Calculated properties

compound, system, theory, remark, ¹⁷O quadrupolar coupling constant C_Q [MHz]
"InGaZnO₄ (amorphous, low density, 4.75 g/cm³)", "O atom (bonded to 1 In, 1 Ga and 2 Zn; 3.91 Å from the defect) at an O vacancy (charge +2; the missing O was bonded to 1 In, 1 Ga and 1 Zn; nearest metals Ga at 2.1 Å, In at 2.5 Å, Zn at 2.5 Å, In at 3.3 Å and Ga at 3.4 Å)", LAK on r2SCAN geometries, such values missed their lab check; a learned potential made the glass, -1.32